We ran HSE06 on Cd on Ga's site next to Mg on Ga's site in zinc-blende GaP (F-43m) (charge -1, spin 1/2, about Cs symmetry, nucleus: Mg with 4 P at 2.45 to 2.49 Å, part of the defect, 2.49 Å from the atom with the most spin) and found that its ²⁵Mg nuclear quadrupole coupling constant is 5.67 MHz, its quadrupolar asymmetry parameter η_Q is 0.18, its spin density integrated over the atom's Voronoi cell is 0.029 electrons, its local s-channel spin population (PAW-sphere projection) is -0.001 electrons, its site-projected net spin of p character (PAW sphere) is 0.004 electrons and its d-orbital spin population in the atom's PAW sphere is 0.002 electrons. When the reaction MoF2* + H* → MoF* + HF* on Mo/Si-terminated tetragonal MoSi2(110) is calculated with rev-vdW-DF2 (remark: the saddle is only one stage's, and another may be higher; DFT didn't follow the whole path), the molybdenum-fluorine distance in the activated complex (bond being broken) is 3.05 angstrom, the fluorine-hydrogen distance in the activated complex (bond being formed) is 0.95 angstrom, the transition-state imaginary-mode wavenumber with immobile slab atoms, sign dropped is 37 cm-1, the net charge on the adsorbate at the saddle point (Bader partitioning) is -0.08 e and the E_ZPE(TS) − E_ZPE(IS) is 0.08 eV. We ran HSE06 on a Co interstitial defect (Co_i) in α-aluminium oxide (charge +2, spin 3/2, about Ci symmetry, nucleus: Al with 6 O at 1.83 to 2.01 Å, 3.69 Å from the atom with the most spin, mean of 2 alike) (remark: the sign means little, as η is near 1) and found that its ²⁷Al C_Q is 2.55 MHz and its quadrupolar asymmetry parameter η_Q is 0.90. We ran r²SCAN ΔSCF on r²SCAN+rVV10 geometries on an F atom (bonded to In of the surface) of the adsorbed product of the step WF6 → WF5* + F* on bare InP (110) substrate (coverage 0.68 per nm²) (remark: its lab check passed, but had no case like this; the product may have lower forms) and found that its F 1s binding energy (referenced to the vacuum level of the adsorbate-free surface, calibrated to one measured line) is 687.45 eV. We ran r²SCAN molecular dynamics on the recoil ejection of Si(SiH)F2 from the surface of Si(111), with one H on each top Si atom, then modified (added HF: 1.7 per nm²) (kick along the outward normal to the group Si(SiH)F2 as a whole, which has 3 Si-Si bonds to the surface and whose Si lies 2.98 Å below the highest atom, 1.15 nm² cell at 0 K, one trajectory after a recoil of 24.88 eV) and found that its Si(SiH)F2 center-of-mass kinetic energy along the surface normal at 7.59 fs is 23.98 eV, its Si(SiH)F2 center-of-mass kinetic energy along the surface normal at 15.17 fs is 21.81 eV, its Si(SiH)F2 center-of-mass kinetic energy along the surface normal at 22.83 fs is 19.40 eV, its Si(SiH)F2 center-of-mass kinetic energy along the surface normal at 30.54 fs is 17.27 eV, its Si(SiH)F2 center-of-mass kinetic energy along the surface normal at 39.55 fs is 15.98 eV and its Si(SiH)F2 center-of-mass kinetic energy along the surface normal at 48.66 fs is 15.03 eV. When NH2 adsorbed on α-cristobalite SiO2(101) with 4.9 NH2 per nm² (coverage 0.61 per nm², intact) is calculated with r²SCAN+rVV10 (remark: the surface is metastable, as it has a lower form), the adsorbate charge state from Bader charge analysis (net charge, electron gain negative) is -0.01 e, the adsorption-induced vacuum level shift is 0.29 eV and the absolute Hirshfeld spin moment of the adsorbate is 0.97 μ_B. When La on Ag's site at the coherent twin boundary on (111) in cubic elemental silver (Fm-3m, #225) (relative to its site in the bulk) is calculated with PBEsol on rescaled r²SCAN geometries (VASP) (remark: not checked against measurements), the segregation energy in a hexagonally stacked layer 0.0 Å from the fault centre is -0.020 eV and the relative energy of the site with local cubic stacking at a distance of 2.4 Å from the middle of the fault is -0.030 eV. When Au on Ta's site in amorphous TaB2 (mean over sites) is calculated with RPBE on r²SCAN geometries (remark: not checked against measurements; a learned potential made the glass; some hops end in hardly any well; sites were chosen for an easy hop of the host's atom), the barrier to jump into a neighbouring Ta vacancy is 0.34 eV. When a Tc atom occupying a Sn lattice site (Tc_Sn) in cassiterite (stannic oxide) (in its lowest form at each charge) is calculated with DD-r²SCAN (remark: not checked against measurements), the donor level (+/0) above E_v is 1.85 eV, the linear pressure coefficient of ε(+1/0) − E_VBM is 14 meV/GPa and the pressure derivative of the (+1/0) level depth below the conduction-band minimum is 40 meV/GPa. We ran r²SCAN with semicore states on an O atom (bonded to 1 In, 1 Ga and 2 Zn at 1.91 to 2.20 Å) in non-crystalline In–Ga–Zn oxide with [In]:[Ga]:[Zn] = 2:3:1 (defect-free, quenched sample 3) (remark: such values missed their lab check; a learned potential made the glass) and found that its NQCC C_Q for ¹⁷O is 2.33 MHz. When a single Zr adatom at an A step (with a square microfacet) of Co(0001) is calculated with transition-state theory on r²SCAN+rVV10 with RPBE's prefactor (remark: this method missed its lab check on barriers), the k_terrace per path for hopping (T = 25 °C) is 7e+09 s⁻¹, the k_terrace per path for hopping (T = 100 °C) is 2.2e+10 s⁻¹ and the k_terrace per path for hopping (T = 250 °C) is 7.9e+10 s⁻¹. We ran rev-vdW-DF2 on Ir(acac)3* → Ir(acac)2* + acac* on Si-precovered Ir(111) (7.4 Si/nm²) (1.61 nm² cell, acac: acetylacetonate) (remark: this method missed its lab check on clean surfaces' barriers; the clean surface was searched harder than the layer; DFT didn't follow the whole path; the clean surface's value is doubtful) and found that its change in apparent activation energy relative to the clean surface, both measured from the gas phase is 0.09 eV.